First-principles data

Nb6InSb [Pm-3]
functional: r2SCAN
remark: metallic, and in good metals electrons carry most of the heat
K/μ: 3.65
longitudinal acoustic velocity: 5.10 km s⁻¹
transverse elastic wave velocity vt: 2.29 km s⁻¹
average sound velocity: 2.58 km s⁻¹
Debye temperature: 290 K
minimum lattice thermal conductivity: 0.77 W/m-K

UReB4 [Pbam]
functional: r2SCAN
remark: metallic, and in good metals electrons carry most of the heat
K/μ: 1.17
longitudinal acoustic velocity: 6.57 km s⁻¹
transverse elastic wave velocity vt: 4.15 km s⁻¹
average sound velocity: 4.57 km s⁻¹
Debye temperature: 625 K
minimum lattice thermal conductivity: 1.7 W/m-K

LaAu3Sb2 [#2], 121Sb Mössbauer spectrum
functional: r2SCAN
average Mössbauer isomer shift (IS) referenced to InSb: -0.48 mm/s

CsMnSeBr6 [P1]
functional: r2SCAN+U+rVV10
NN Se–Br separation: 2.39 Å
NN Mn–Br separation: 2.48 Å
NN Cs–Br separation: 3.59 Å

Co3CuSb12 [#148]
functional: r2SCAN
remark: metallic, and in good metals electrons carry most of the heat
K/μ: 1.66
longitudinal acoustic velocity: 4.51 km s⁻¹
transverse elastic wave velocity vt: 2.61 km s⁻¹
average sound velocity: 2.90 km s⁻¹
Debye temperature: 299 K
minimum lattice thermal conductivity: 0.65 W/m-K

TaNb4Ni4P4 [#87]
functional: r2SCAN
ρ × λ (worst axis): 25.7 ×10⁻¹⁶ Ω m²

La2Pt3InSn4 [#115]
functional: r2SCAN
zz component of the La electric-field-gradient tensor in its principal axis system: 6.39 ×10²¹ V/m²
electric field gradient asymmetry η at the lanthanum nucleus: 0.35
abs(CQ) for La: 31.8 MHz
highest pure quadrupole resonance frequency of lanthanum: 6.73 MHz
zz component of the In electric-field-gradient tensor in its principal axis system: -10.8 ×10²¹ V/m²
electric field gradient asymmetry η at the indium nucleus: 0.00

TaV2B6 [#191]
functional: r2SCAN
ε″ (interband, 3 eV): 12
ε″ (interband, 5 eV): 11

CsTl3Br8 [#164]
functional: r2SCAN+rVV10 shifted to the HSE06 gap
no(589 nm): 2.01
c-axis refractive index at 589 nm: 2.11

CoRhPd [#63]
functional: r2SCAN
ε″ (interband, 3 eV): 15
ε″ (interband, 5 eV): 5.2

La2Bi2TeSe [#99]
functional: r2SCAN+rVV10
unscreened plasma energy of the conduction electrons: 4.46 eV
minimum unscreened plasma energy over polarizations: 0.46 eV
lowest plasmon frequency: 14.64 eV
αs (opaque sample): 48 %
visible light transmittance of a 10 nm film: 53 %
energy width ΔE of the hyperbolic window: 1.44 eV

Ba2SrAlO [#123]
functional: r2SCAN+rVV10
ε″ (interband, 0.5 eV): 18
ε″ (interband, 0.75 eV): 19
ε″ (interband, 1 eV): 17
ε″ (interband, 1.25 eV): 14
ε″ (interband, 1.5 eV): 13
ε″ (interband, 2 eV): 9.7

Mn2PdPt [#139]
functional: r2SCAN
formation energy from the elements: -0.66 eV atom⁻¹

Na2C6O6S2Cl4·2H2O [#14]
functional: r2SCAN+rVV10
electron DOS effective mass: 8.9 m0
effective density of states at the conduction band edge at 300 K: 6.7e+20 cm^-3
energy offset of the second conduction band from the first: 0.00 eV
hole effective mass: 1.8 m0
mh* (DOS): 2.7 m0
NV (300 K): 1.1e+20 cm^-3

SrCa2Rh [#62]
functional: r2SCAN
bulk modulus K: 29 GPa

La2Rh3IrSn4 [#115]
functional: r2SCAN
lanthanum 5d occupation number per atom: 2.0
band center ε_5d − EF of occupied La states: -2.39 eV
lanthanum 4f occupation number per atom: 0.2
band center ε_4f − EF of occupied La states: -1.68 eV
rhodium 4d occupation number per atom: 8.5
band center ε_4d − EF of occupied Rh states: -2.42 eV

Ni3Rh7 [C2/m]
functional: r2SCAN
formation energy from the elements: 0.03 eV atom⁻¹

Mg2Pd8As [P4/mmm]
functional: r2SCAN
volume: 15.6 Å^3/atom

AgCrGeS3 [#63]
functional: r2SCAN
modulus of rigidity: 26.5 GPa
E-modulus: 68.7 GPa
Poisson's ratio (μ): 0.30
ρ_calc: 4.66 g/cm3
hydrostatic bulk modulus: 51.1 GPa
AU: 1.5

Y4As3Se [#139]
functional: r2SCAN
energy width ΔE of the hyperbolic window: 0.00 eV
average imaginary part of the interband relative permittivity (800–2500 nm): 1.0

Sr3RhN3 [P63/m]
functional: r2SCAN
average Bader volume per Sr atom: 19.6 Å3
average Bader volume per Rh atom: 20.6 Å3
average Bader volume per N atom: 18.5 Å3

Pt12Si5 [#85]
functional: r2SCAN
average Bader volume per Pt atom: 17.7 Å3
average Bader volume per Si atom: 8.0 Å3

Sr6Sn5N2 [#59]
functional: r2SCAN
volume: 29.8 Å^3/atom

Rb3Li2PdF9 [P-3m1]
functional: r2SCAN
average Rb Bader charge: 0.91 e
average Li Bader charge: 0.91 e
average Pd Bader charge: 1.86 e
average F Bader charge: -0.71 e

HfTi2MnCo8 [#160]
functional: r2SCAN
volume: 12.7 Å^3/atom

YCmZr2O7 [Imma]
functional: r2SCAN
formation energy from the elements: -3.72 eV atom⁻¹

TiIrSi [#189]
functional: r2SCAN
average Ti Bader charge: 1.50 e
average Ir Bader charge: -1.81 e
average Si Bader charge: 0.31 e

Ti4Co2Ga5 [#10]
functional: r2SCAN
largest local spin moment inside an integration sphere: 0.79 Bohr magnetons

V6RuGa [Pm-3]
functional: r2SCAN
λ at the reflectance dip: 420 nm
reflectance at the dip: 56 %

SrFeGe [#129]
functional: r2SCAN
zz component of the Sr electric-field-gradient tensor in its principal axis system: 2.05 ×10²¹ V/m²
electric field gradient asymmetry η at the strontium nucleus: 0.05
abs(CQ) for Sr: 15.1 MHz
highest pure quadrupole resonance frequency of strontium: 2.52 MHz
zz component of the Fe electric-field-gradient tensor in its principal axis system: -0.51 ×10²¹ V/m²
electric field gradient asymmetry η at the iron nucleus: 0.33

La2Cu4ZnSi3 [#115]
functional: r2SCAN
zz component of the La electric-field-gradient tensor in its principal axis system: 6.63 ×10²¹ V/m²
electric field gradient asymmetry η at the lanthanum nucleus: 0.55
abs(CQ) for La: 33.0 MHz
highest pure quadrupole resonance frequency of lanthanum: 6.86 MHz
zz component of the Zn electric-field-gradient tensor in its principal axis system: -1.72 ×10²¹ V/m²
electric field gradient asymmetry η at the zinc nucleus: 0.00

Pd3InSn2 [#11]
functional: r2SCAN
Pd 4d partial density of states at the Fermi level per eV per Pd atom: 0.16
In 5s partial density of states at the Fermi level per eV per In atom: 0.090
In 5p partial density of states at the Fermi level per eV per In atom: 0.23
Sn 5s partial density of states at the Fermi level per eV per Sn atom: 0.071
Sn 5p partial density of states at the Fermi level per eV per Sn atom: 0.30